In3Ga2B2Bi7 [R3m] by PBEsol -> minimum optical phonon frequency ω_min at the Γ point (imaginary modes negative) 16.00 1/cm
Hf2MnRh intermetallic [P4/mmm], uniaxially strained by +1.6% along [110], zero transverse strain by r2SCAN -> minimum optical phonon frequency ω_min at the Γ point (imaginary modes negative) 80.01 1/cm
chromium silicide (CrSi2) [P4/mmm] by rVV10 (remark: not the ground state) -> minimum optical phonon frequency ω_min at the Γ point (imaginary modes negative) 204.2 1/cm
SrCO3 [C2/m] by PBEsol -> minimum optical phonon frequency ω_min at the Γ point (imaginary modes negative) -26.37 1/cm
InGa3AsBi3 [Amm2], lattice parameters set to InAl3AsBi3 values by PBEsol -> minimum optical phonon frequency ω_min at the Γ point (imaginary modes negative) 26.50 1/cm
ZnGeAsSb [Cc] by r2SCAN -> minimum optical phonon frequency ω_min at the Γ point (imaginary modes negative) 62.96 1/cm
AlGaAsSb [Pmm2] by PBEsol -> minimum optical phonon frequency ω_min at the Γ point (imaginary modes negative) 62.27 1/cm, lattice thermal conductivity at 300 K, averaged over x, y and z 29.14 W m-1 K-1, κl,avg (300 K, no isotope scattering) 29.56 W m-1 K-1
Fe7Ga [Fm-3m] by PET-OMat-S (machine-learned potential) -> minimum optical phonon frequency ω_min at the Γ point (imaginary modes negative) 118.9 1/cm
Nb2IrCo3 intermetallic [R-3m], lattice parameters set to Zr2IrCo3 values by PBEsol -> minimum optical phonon frequency ω_min at the Γ point (imaginary modes negative) -65.41 1/cm
ordered AlP0.75As0.25 [P-4m2] by GFN1-xTB (tight binding) -> minimum optical phonon frequency ω_min at the Γ point (imaginary modes negative) 75.58 1/cm
AlB3N4 [P-4m2], uniaxial strain ε = +3% along [110] by r2SCAN -> minimum optical phonon frequency ω_min at the Γ point (imaginary modes negative) 290.0 1/cm, lattice thermal conductivity at 300 K, averaged over x, y and z 197.5 W m-1 K-1, lattice thermal conductivity κ⊥ (normal to c) at 300 K 232.2 W m-1 K-1, lattice thermal conductivity in the c direction at 300 K 128.0 W m-1 K-1, κl,avg (300 K, no isotope scattering) 220.8 W m-1 K-1
RuPSe [P21/c], +0.75% biaxial strain in the (001) plane by r2SCAN -> minimum optical phonon frequency ω_min at the Γ point (imaginary modes negative) 136.7 1/cm
zinc vanadium telluride (ZnV2Te4) [C2/m] by PBEsol -> minimum optical phonon frequency ω_min at the Γ point (imaginary modes negative) 38.94 1/cm
fluorite-type Al2Pt, uniaxial strain ε = +1.2% along [111] by rVV10+SOC -> minimum optical phonon frequency ω_min at the Γ point (imaginary modes negative) 221.0 1/cm
CoCu [Amm2] by MACE-MPA-0 (machine-learned potential) -> minimum optical phonon frequency ω_min at the Γ point (imaginary modes negative) 116.0 1/cm
Cu2CaSiSe4 [I-42m], lattice parameters set to CaCu2SiS4 values by PBEsol+U+D4 -> minimum optical phonon frequency ω_min at the Γ point (imaginary modes negative) -67.10 1/cm
PbSnGe3Si3 [Pm], -2% biaxial strain parallel to (001) by PBEsol -> minimum optical phonon frequency ω_min at the Γ point (imaginary modes negative) 34.75 1/cm
barium silver silicide (BaAg2Si2) [I4/mmm], lattice parameters set to BaAg2Ge2 values by HSE06 -> minimum optical phonon frequency ω_min at the Γ point (imaginary modes negative) 62.92 1/cm
In2Al5As5Bi2 [R3m] by PBEsol -> minimum optical phonon frequency ω_min at the Γ point (imaginary modes negative) 22.94 1/cm, lattice thermal conductivity at 300 K, averaged over x, y and z 7.917 W m-1 K-1, lattice thermal conductivity κ⊥ (normal to c) at 300 K 9.717 W m-1 K-1, lattice thermal conductivity in the c direction at 300 K 4.317 W m-1 K-1, κl,avg (300 K, no isotope scattering) 7.919 W m-1 K-1
4H-Ge [P63/mmc], (11-20)-plane biaxial strain: +3.6%, cell clamped out of plane by r2SCAN -> minimum optical phonon frequency ω_min at the Γ point (imaginary modes negative) 52.39 1/cm
AgYOSe [P4/nmm] by MACE-MPA-0 (machine-learned potential) -> minimum optical phonon frequency ω_min at the Γ point (imaginary modes negative) 25.94 1/cm
Cu3AsSe4 [P-43m], at 0.5 GPa by PBEsol -> minimum optical phonon frequency ω_min at the Γ point (imaginary modes negative) 58.74 1/cm
PdSi2 [Fm-3m] by LDA -> minimum optical phonon frequency ω_min at the Γ point (imaginary modes negative) 251.6 1/cm
potassium indium bromide (K3In2Br5) [I4/mmm] by BLYP -> minimum optical phonon frequency ω_min at the Γ point (imaginary modes negative) 21.23 1/cm
Y2Ag3 intermetallic [I4/mmm] by SevenNet-0 (machine-learned potential) -> minimum optical phonon frequency ω_min at the Γ point (imaginary modes negative) 68.18 1/cm
strontium calcium niobium boride (SrCaNb2B8) [Immm] by PBEsol -> minimum optical phonon frequency ω_min at the Γ point (imaginary modes negative) 154.8 1/cm
lanthanum nickel aluminum germanide (LaNiAl4Ge2) [R-3m], +2% biaxial strain parallel to (0001) by PBEsol -> minimum optical phonon frequency ω_min at the Γ point (imaginary modes negative) 72.03 1/cm
AlSc3GeO8 [Cm] by PBEsol -> minimum optical phonon frequency ω_min at the Γ point (imaginary modes negative) 101.8 1/cm, ε∞ (isotropic average) 4.227, long-wavelength index of refraction (isotropic average) 2.056
In5N4Sb [I-4] by GFN1-xTB (tight binding) -> minimum optical phonon frequency ω_min at the Γ point (imaginary modes negative) 40.17 1/cm
niobium tungsten selenide (NbWSe4) [Cm], lattice parameters set to NbWTe4 values by r2SCAN+rVV10 -> minimum optical phonon frequency ω_min at the Γ point (imaginary modes negative) -50.71 1/cm
Al6P5As [C222] by GFN1-xTB (tight binding) -> minimum optical phonon frequency ω_min at the Γ point (imaginary modes negative) 93.84 1/cm
Ba4SiGeS4Se4 [Pm], +1.5% uniaxial strain along [010] by PBEsol -> minimum optical phonon frequency ω_min at the Γ point (imaginary modes negative) 47.68 1/cm, ε∞ (isotropic average) 5.603, long-wavelength index of refraction (isotropic average) 2.367